Calculated properties

Task: estimate the r2SCAN+rVV10 result for monoclinic C₂H₁₂Ga₂N₂ (P2₁/c).
Answer: electron effective mass 1.11 m_e

Q: What does mBJ give for LaLuO3 (P3m1) (remark: doubtful)?
A: The electron effective mass is 7.35 m_e.

Q: What does HSE06 give for trigonal Zn₃Cd₃Se₅Te (P3m1) (+1.6% equibiaxial strain in (0001), other strain components zero)?
A: The electron effective mass is 0.12 m_e.

Q: What does LDA give for triclinic C₄H₄GaI₃N₂ (P1̄) (+1.6% equibiaxial strain in (001), other strain components zero) (remark: doubtful)?
A: The electron effective mass is 5.10 m_e.

Q: What does r²SCAN give for MgLa2HfO6 (R-3)?
A: The electron effective mass is 2.43 m_e.

Q: What does GLLB-SC give for triclinic PdS₂Br₆ (P1̄) (pressure: 2 GPa)?
A: The electron effective mass is 0.57 m_e.

Q: What does HSE06 give for hexagonal PtSSe (P6₃mc)?
A: The electron effective mass is 0.26 m_e.

Q: What does r2SCAN+SOC give for rhombohedral CdPb₄S₂Se₃ (R3̄m) (in the unit cell of Pb₄MgS₂Se₃) (remark: doubtful)?
A: The electron effective mass is 0.11 m_e.